| formula | space group | method | result |
|---|---|---|---|
| YCd(OH)3Cl2 | P21/m | HSE06+D3 | heat of formation -1.8 eV per atom |
| Mg4In4SiTe12 | C2 | r2SCAN+rVV10 | crystal density 4.82 g/cc; energy relative to competing phases 49 meV per atom; E_coh per atom 3.08 eV per atom |